SrAgAlGa5 (P4mm) / rMS-RPBEl (remark: doubtful: the cell and its end members may not have kept one structure) / mixing energy relative to SrAgAl<sub>6</sub> and SrAgGa<sub>6</sub> in the P4/mmm structure: 20.57 meV/atom